Computed values

[unimolecular rate theory on ωB97M-V//PBE0-D3(BJ)] gaseous CH3CHCCCH2, 10 Pa in 100 Pa of N2 (remark: this method missed its lab check on main-group rates; faster routes may be missing): log10 of an upper bound on the total one-step unimolecular decomposition rate in s⁻¹ (100 °C) = -28.6, log10 of an upper bound on the total one-step unimolecular decomposition rate in s⁻¹ (200 °C) = -19.0, log10 of an upper bound on the total one-step unimolecular decomposition rate in s⁻¹ (300 °C) = -12.7, log10 of an upper bound on the total one-step unimolecular decomposition rate in s⁻¹ (400 °C) = -8.1, temperature at which an upper bound on the total one-step unimolecular decomposition rate reaches 0.01 s⁻¹ = 605 °C
[unimolecular rate theory on ωB97M(2)//PBE0-D3(BJ)] gaseous CH3CHNC(CH3)NC(CH2)CH3, 10 Pa in 100 Pa of N2 (remark: the same calculation in ωB97M-V missed its lab check on main-group rates; faster routes may be missing): log10 of an upper bound on the total one-step unimolecular decomposition rate in s⁻¹ (100 °C) = -26.4, log10 of an upper bound on the total one-step unimolecular decomposition rate in s⁻¹ (200 °C) = -16.6, log10 of an upper bound on the total one-step unimolecular decomposition rate in s⁻¹ (300 °C) = -10.1, log10 of an upper bound on the total one-step unimolecular decomposition rate in s⁻¹ (400 °C) = -5.6, temperature at which an upper bound on the total one-step unimolecular decomposition rate reaches 0.01 s⁻¹ = 510 °C
[unimolecular rate theory on ωB97M-V//PBE0-D3(BJ)] gaseous C2H4, 10 Pa in 100 Pa of N2 (remark: this method missed its lab check on main-group rates; faster routes may be missing): log10 of an upper bound on the total one-step unimolecular decomposition rate in s⁻¹ (100 °C) = -49.0, log10 of an upper bound on the total one-step unimolecular decomposition rate in s⁻¹ (200 °C) = -35.5, log10 of an upper bound on the total one-step unimolecular decomposition rate in s⁻¹ (300 °C) = -26.8, log10 of an upper bound on the total one-step unimolecular decomposition rate in s⁻¹ (400 °C) = -20.7
[unimolecular rate theory on CCSD(T)//PBE0-D3(BJ)] gaseous Ir(Me-amd)(CO)2, 10 Pa in 100 Pa of N2, Me-amd: N,N'-dimethylacetamidinate (remark: the same calculation in ωB97M-V missed its lab check on main-group rates): log10 of an upper bound on the total one-step unimolecular decomposition rate in s⁻¹ (100 °C) = -19.7, log10 of an upper bound on the total one-step unimolecular decomposition rate in s⁻¹ (200 °C) = -11.7, log10 of an upper bound on the total one-step unimolecular decomposition rate in s⁻¹ (300 °C) = -6.5, log10 of an upper bound on the total one-step unimolecular decomposition rate in s⁻¹ (400 °C) = -2.8, temperature at which an upper bound on the total one-step unimolecular decomposition rate reaches 0.01 s⁻¹ = 425 °C
[unimolecular rate theory on r²SCAN-D4//PBE0-D3(BJ)] gaseous CoCp2, 10 Pa in 100 Pa of N2 (remark: the same calculation in ωB97M-V missed its lab check on main-group rates; a ground state's spin is unsure): log10 of an upper bound on the total one-step unimolecular decomposition rate in s⁻¹ (100 °C) = -34.2, log10 of an upper bound on the total one-step unimolecular decomposition rate in s⁻¹ (200 °C) = -22.7, log10 of an upper bound on the total one-step unimolecular decomposition rate in s⁻¹ (300 °C) = -15.3, log10 of an upper bound on the total one-step unimolecular decomposition rate in s⁻¹ (400 °C) = -10.0, temperature at which an upper bound on the total one-step unimolecular decomposition rate reaches 0.01 s⁻¹ = 645 °C
[unimolecular rate theory on CCSD(T)//PBE0-D3(BJ)] gaseous Ru(CO)5, 10 Pa in 100 Pa of N2 (remark: the same calculation in ωB97M-V missed its lab check on main-group rates): log10 of an upper bound on the total one-step unimolecular decomposition rate in s⁻¹ (100 °C) = 0.9, log10 of an upper bound on the total one-step unimolecular decomposition rate in s⁻¹ (200 °C) = 3.7, log10 of an upper bound on the total one-step unimolecular decomposition rate in s⁻¹ (300 °C) = 5.1, log10 of an upper bound on the total one-step unimolecular decomposition rate in s⁻¹ (400 °C) = 5.8, temperature at which an upper bound on the total one-step unimolecular decomposition rate reaches 0.01 s⁻¹ = 45 °C
[unimolecular rate theory on r²SCAN-D4//PBE0-D3(BJ)] gaseous AlCl3, 10 Pa in 100 Pa of N2 (remark: the same calculation in ωB97M-V missed its lab check on main-group rates; faster routes may be missing): log10 of an upper bound on the total one-step unimolecular decomposition rate in s⁻¹ (100 °C) = -54.4, log10 of an upper bound on the total one-step unimolecular decomposition rate in s⁻¹ (200 °C) = -38.8, log10 of an upper bound on the total one-step unimolecular decomposition rate in s⁻¹ (300 °C) = -29.1, log10 of an upper bound on the total one-step unimolecular decomposition rate in s⁻¹ (400 °C) = -23.0
[unimolecular rate theory on ωB97M-V//PBE0-D3(BJ)] gaseous RuOF4, 10 Pa in 100 Pa of N2 (remark: this method missed its lab check on main-group rates): log10 of an upper bound on the total one-step unimolecular decomposition rate in s⁻¹ (100 °C) = -20.3, log10 of an upper bound on the total one-step unimolecular decomposition rate in s⁻¹ (200 °C) = -12.8, log10 of an upper bound on the total one-step unimolecular decomposition rate in s⁻¹ (300 °C) = -8.1, log10 of an upper bound on the total one-step unimolecular decomposition rate in s⁻¹ (400 °C) = -4.8, temperature at which an upper bound on the total one-step unimolecular decomposition rate reaches 0.01 s⁻¹ = 530 °C
[unimolecular rate theory on CCSD(T)//PBE0-D3(BJ)] gaseous MoHCp(CO)3, 10 Pa in 100 Pa of N2 (remark: the same calculation in ωB97M-V missed its lab check on main-group rates; a ground state's spin is unsure): log10 of an upper bound on the total one-step unimolecular decomposition rate in s⁻¹ (100 °C) = -11.4, log10 of an upper bound on the total one-step unimolecular decomposition rate in s⁻¹ (200 °C) = -5.2, log10 of an upper bound on the total one-step unimolecular decomposition rate in s⁻¹ (300 °C) = -1.2, log10 of an upper bound on the total one-step unimolecular decomposition rate in s⁻¹ (400 °C) = 1.6, temperature at which an upper bound on the total one-step unimolecular decomposition rate reaches 0.01 s⁻¹ = 275 °C
[unimolecular rate theory on ωB97M(2)//PBE0-D3(BJ)] gaseous Co(tmeda)Cl2, 10 Pa in 100 Pa of N2, tmeda: tetramethylethylenediamine (remark: the same calculation in ωB97M-V missed its lab check on main-group rates): log10 of an upper bound on the total one-step unimolecular decomposition rate in s⁻¹ (100 °C) = -12.8, log10 of an upper bound on the total one-step unimolecular decomposition rate in s⁻¹ (200 °C) = -6.2, log10 of an upper bound on the total one-step unimolecular decomposition rate in s⁻¹ (300 °C) = -1.9, log10 of an upper bound on the total one-step unimolecular decomposition rate in s⁻¹ (400 °C) = 1.1, temperature at which an upper bound on the total one-step unimolecular decomposition rate reaches 0.01 s⁻¹ = 295 °C
[unimolecular rate theory on PBE0-D3(BJ)] gaseous CH3CCCCH, 10 Pa in 100 Pa of N2 (remark: the same calculation in ωB97M-V missed its lab check on main-group rates; faster routes may be missing): log10 of an upper bound on the total one-step unimolecular decomposition rate in s⁻¹ (100 °C) = -31.4, log10 of an upper bound on the total one-step unimolecular decomposition rate in s⁻¹ (200 °C) = -21.1, log10 of an upper bound on the total one-step unimolecular decomposition rate in s⁻¹ (300 °C) = -14.4, log10 of an upper bound on the total one-step unimolecular decomposition rate in s⁻¹ (400 °C) = -9.7, temperature at which an upper bound on the total one-step unimolecular decomposition rate reaches 0.01 s⁻¹ = 675 °C
[unimolecular rate theory on ωB97M-V//PBE0-D3(BJ)] gaseous ZrBr3, 10 Pa in 100 Pa of N2 (remark: this method missed its lab check on main-group rates; a ground state's spin is unsure): log10 of an upper bound on the total one-step unimolecular decomposition rate in s⁻¹ (100 °C) = -45.6, log10 of an upper bound on the total one-step unimolecular decomposition rate in s⁻¹ (200 °C) = -33.3, log10 of an upper bound on the total one-step unimolecular decomposition rate in s⁻¹ (300 °C) = -25.3, log10 of an upper bound on the total one-step unimolecular decomposition rate in s⁻¹ (400 °C) = -19.8
[unimolecular rate theory on CCSD(T)//PBE0-D3(BJ)] gaseous C2H2, 10 Pa in 100 Pa of N2 (remark: the same calculation in ωB97M-V missed its lab check on main-group rates; faster routes may be missing): log10 of an upper bound on the total one-step unimolecular decomposition rate in s⁻¹ (100 °C) = -63.9, log10 of an upper bound on the total one-step unimolecular decomposition rate in s⁻¹ (200 °C) = -47.7, log10 of an upper bound on the total one-step unimolecular decomposition rate in s⁻¹ (300 °C) = -37.2, log10 of an upper bound on the total one-step unimolecular decomposition rate in s⁻¹ (400 °C) = -29.8
[unimolecular rate theory on ωB97M-V//PBE0-D3(BJ)] gaseous CH3N(CH3)CHCH2, 10 Pa in 100 Pa of N2 (remark: this method missed its lab check on main-group rates; faster routes may be missing): log10 of an upper bound on the total one-step unimolecular decomposition rate in s⁻¹ (100 °C) = -21.9, log10 of an upper bound on the total one-step unimolecular decomposition rate in s⁻¹ (200 °C) = -13.4, log10 of an upper bound on the total one-step unimolecular decomposition rate in s⁻¹ (300 °C) = -7.8, log10 of an upper bound on the total one-step unimolecular decomposition rate in s⁻¹ (400 °C) = -3.8, temperature at which an upper bound on the total one-step unimolecular decomposition rate reaches 0.01 s⁻¹ = 460 °C
[unimolecular rate theory on PBE0-D3(BJ)] gaseous WO2I, 10 Pa in 100 Pa of N2 (remark: the same calculation in ωB97M-V missed its lab check on main-group rates): log10 of an upper bound on the total one-step unimolecular decomposition rate in s⁻¹ (100 °C) = -33.7, log10 of an upper bound on the total one-step unimolecular decomposition rate in s⁻¹ (200 °C) = -24.0, log10 of an upper bound on the total one-step unimolecular decomposition rate in s⁻¹ (300 °C) = -17.8, log10 of an upper bound on the total one-step unimolecular decomposition rate in s⁻¹ (400 °C) = -13.4
[unimolecular rate theory on r²SCAN-D4//PBE0-D3(BJ)] gaseous cyclo[CH2CH2CH2CH2CH2CH2CH2CH2], 10 Pa in 100 Pa of N2 (remark: the same calculation in ωB97M-V missed its lab check on main-group rates; faster routes may be missing): log10 of an upper bound on the total one-step unimolecular decomposition rate in s⁻¹ (100 °C) = -33.8, log10 of an upper bound on the total one-step unimolecular decomposition rate in s⁻¹ (200 °C) = -23.0, log10 of an upper bound on the total one-step unimolecular decomposition rate in s⁻¹ (300 °C) = -15.9, log10 of an upper bound on the total one-step unimolecular decomposition rate in s⁻¹ (400 °C) = -10.9, temperature at which an upper bound on the total one-step unimolecular decomposition rate reaches 0.01 s⁻¹ = 700 °C